{"compound": "Sn3TiSSe7", "space_group": "P3m1", "system": "+0.75% biaxial strain in the (0001) plane", "method": "HSE06+D3", "cell length a [Å]": 3.758, "lattice constant c [Å]": 24.99, "ρ [g/cm³]": 5.372, "nearest-neighbor distance averaged over all atoms [Å]": 2.646, "smallest first-neighbour distance of selenium [Å]": 2.592, "longest Se bond length in the first coordination shell [Å]": 2.685}
{"compound": "Sn2H7N3O2", "space_group": "P-1", "method": "r2SCAN+D3(BJ)", "remark": "doubtful", "volume per atom [Å^3/atom]": 12}
{"compound": "Co3Si2", "space_group": "P4/mmm", "method": "r2SCAN meta-GGA", "density of states within about 0.2 eV of the Fermi energy [states/eV per atom]": 0.359, "largest local spin magnetic moment μ_spin [Bohr magnetons]": 2.022}
{"compound": "GaCdPSe", "space_group": "R3m", "method": "GGA-PBEsol", "modulus of rigidity (Hill average) [GPa]": 29.77, "VRH-averaged elastic modulus E [GPa]": 77.48, "stiffness matrix element C11 [GPa]": 104.9, "stiffness matrix element C12 [GPa]": 39.59, "stiffness matrix element C13 [GPa]": 40.79}
{"compound": "monoclinic WO3", "space_group": "P21/c", "system": "+3% shear strain between [010] and [001]", "method": "GGA-PBEsol", "electron effective mass m* [mₑ]": 0.39, "expt.": "unstrained WO3 (P21/c): electron mass 0.9 m_e (298 K, approximate value)"}
{"compound": "silica", "space_group": "Cc", "method": "r2SCAN meta-GGA", "electron effective mass m* [mₑ]": 0.55, "expt.": "SiO2 (amorphous): electron mass 0.5 m_e (film, tunnelling effective mass, thermally grown thin oxide, Fowler-Nordheim tunnelling)"}
{"compound": "VLiCs2I6", "space_group": "P-3m1", "system": "+2% uniaxial strain along [0001]", "method": "GGA-PBEsol", "calculated electronic band gap [eV]": 0.0}
{"compound": "AuScSr2O6", "space_group": "Fm-3m", "method": "GGA-PBEsol", "modulus of rigidity (Hill average) [GPa]": 85.13, "VRH-averaged elastic modulus E [GPa]": 216.2, "stiffness matrix element C11 [GPa]": 311.4, "stiffness matrix element C12 [GPa]": 78.98, "stiffness matrix element C44 [GPa]": 68.98}